## Ru2Sc3Si (No. 123), in the Sc3Ru2Ga lattice
r²SCAN results
density of states within about 0.2 eV of the Fermi energy: 0.389 states/eV per atom
ħω_p (directional average): 4.898 eV
intraband plasma energy for polarisation parallel to the basal plane: 5.455 eV
Drude plasma energy ħω_p along the c axis: 3.531 eV
direction-averaged ρλ: 13.62 10⁻¹⁶ Ω m²
(ρλ)_ab: 10.82 10⁻¹⁶ Ω m²

## Cd2Fe3Si (No. 166), biaxially strained by +1.6% in the (0001) plane
LDA results
density of states within about 0.2 eV of the Fermi energy: 0.811 states/eV per atom
spin polarisation of the electronic states near the Fermi level: -53.08 %
largest local magnetic moment (spin contribution): 1.791 μB
average in-plane stress (tensile positive): 4.316 GPa

## Au2CdSn (No. 6)
HSE12 results
density of states within about 0.2 eV of the Fermi energy: 0.276 states/eV per atom
mean carrier speed at the Fermi energy: 10.57 10⁵ m/s

## GaInSSe (No. 160), in the ScInSSe lattice
GGA-PBEsol results
density of states within about 0.2 eV of the Fermi energy: 0.131 states/eV per atom

## LuP2Ru2 (No. 139)
PBEsol+SOC results
density of states within about 0.2 eV of the Fermi energy: 0.368 states/eV per atom

## ZrTiSnSe6 (P3m1), +0.5% uniaxial strain along [0001]
rVV10 results
density of states within about 0.2 eV of the Fermi energy: 0.158 states/eV per atom
strain energy: 0.062 meV/atom
σ_uniaxial (tensile > 0): 0.174 GPa

## HfRu2Si2 (No. 139)
revTPSS results
density of states within about 0.2 eV of the Fermi energy: 0.337 states/eV per atom

## MoRu2Ti3 (No. 123)
SG4 results
density of states within about 0.2 eV of the Fermi energy: 0.676 states/eV per atom

## Mo4Nb3Ru2 (No. 164)
MS-PBEl results
remark: doubtful
density of states within about 0.2 eV of the Fermi energy: 0.919 states/eV per atom

## AuCMnSc2 (No. 123), P = 6 GPa
HSE results
remark: not the ground state
density of states within about 0.2 eV of the Fermi energy: 0.287 states/eV per atom
spin polarisation of the electronic states near the Fermi level: 24.05 %
largest local magnetic moment (spin contribution): 3.566 μB

## Ge4SiSn5 (No. 160)
LDA results
density of states within about 0.2 eV of the Fermi energy: 0.096 states/eV per atom

## Cu3Mg2Sb (No. 164)
optPBE-vdW results
density of states within about 0.2 eV of the Fermi energy: 0.290 states/eV per atom

## Y2PtP (Amm2), on the lattice of Ca2PtP
SCAN results
density of states within about 0.2 eV of the Fermi energy: 0.437 states/eV per atom
mean carrier speed at the Fermi energy: 3.762 10⁵ m/s

## AlGeS2 (No. 166)
GGA-PBEsol results
density of states within about 0.2 eV of the Fermi energy: 0.209 states/eV per atom
mean carrier speed at the Fermi energy: 7.080 10⁵ m/s
polycrystalline shear modulus in the Voigt-Reuss-Hill approximation: 28.70 GPa
polycrystalline Young's modulus (Hill): 75.67 GPa
C11: 117.3 GPa
C12: 41.09 GPa

## Al4CuGa2Y (No. 123)
HSE results
density of states within about 0.2 eV of the Fermi energy: 0.227 states/eV per atom

## C3NbVW (No. 107), uniaxial strain ∥ [100]: +1%
WC results
density of states within about 0.2 eV of the Fermi energy: 0.480 states/eV per atom

## AsMgRu (No. 189)
HSE results
density of states within about 0.2 eV of the Fermi energy: 0.242 states/eV per atom

## Au3Ba2Si (No. 25)
BEEF-vdW results
density of states within about 0.2 eV of the Fermi energy: 0.566 states/eV per atom

## Ba3OZn (No. 221)
r²SCAN results
density of states within about 0.2 eV of the Fermi energy: 0.940 states/eV per atom

## AlC2Hf4Sn (No. 187)
optB88-vdW results
density of states within about 0.2 eV of the Fermi energy: 0.311 states/eV per atom

## AuAg4Sn (C2/m)
AM05 results
density of states within about 0.2 eV of the Fermi energy: 0.266 states/eV per atom

## MgN2Ti (No. 141)
LDA results
density of states within about 0.2 eV of the Fermi energy: 0.030 states/eV per atom

## AlAu6Mg (No. 225)
HSE results
density of states within about 0.2 eV of the Fermi energy: 0.256 states/eV per atom

## AsGa5N2P2 (No. 160)
HSE results
density of states within about 0.2 eV of the Fermi energy: 0.044 states/eV per atom